When hexagonal CaMn3Ge2 (P63/mmc) is calculated with r2SCAN meta-GGA, the logarithmic derivative of the magnetic moment with respect to volume is 0.55 and the bulk modulus is 57.7 GPa.

When Sc2TiNbGe2 (P-4m2) is calculated with r2SCAN meta-GGA, the logarithmic derivative of the magnetic moment with respect to volume is -1.60 and the bulk modulus is 112 GPa.

When monoclinic La6YAg2 (C2/m) is calculated with r2SCAN meta-GGA, the logarithmic derivative of the magnetic moment with respect to volume is 2.46 and the bulk modulus is 33.6 GPa.

When rhombohedral Ni2CoFe3(PO4)6 (R3) is calculated with r2SCAN+U, the logarithmic derivative of the magnetic moment with respect to volume is 1.47 and the bulk modulus is 116 GPa.

We ran r2SCAN meta-GGA on orthorhombic ZrTi2Sb (Cmcm) and found that its logarithmic derivative of the magnetic moment with respect to volume is 1.65 and its bulk modulus is 116 GPa.

We ran r2SCAN meta-GGA on monoclinic Ba2Sr3Ga2 (C2/m) and found that its logarithmic derivative of the magnetic moment with respect to volume is 0.94 and its bulk modulus is 15.2 GPa.

We ran r2SCAN meta-GGA on orthorhombic TiNb4 (Fmmm) and found that its logarithmic derivative of the magnetic moment with respect to volume is 4.21 and its bulk modulus is 155 GPa.

When rhombohedral Mn3CrS8 (R-3m) is calculated with r2SCAN+rVV10, the logarithmic derivative of the magnetic moment with respect to volume is 0.18 and the bulk modulus is 28.4 GPa.

We ran r2SCAN meta-GGA on cubic Mn2CrGe (F-43m) and found that its logarithmic derivative of the magnetic moment with respect to volume is 0.63 and its bulk modulus is 96.1 GPa.

We ran r2SCAN+U on monoclinic Ca3YTi4O12 (Pm) and found that its logarithmic derivative of the magnetic moment with respect to volume is 0.54 and its bulk modulus is 194 GPa.

When Ca6P2N (P21/c) is calculated with r2SCAN+rVV10, the logarithmic derivative of the magnetic moment with respect to volume is -0.16 and the bulk modulus is 41.4 GPa.

We ran r2SCAN+U on Ca2FePdO6 (C2/m) and found that its logarithmic derivative of the magnetic moment with respect to volume is 0.53 and its bulk modulus is 156 GPa.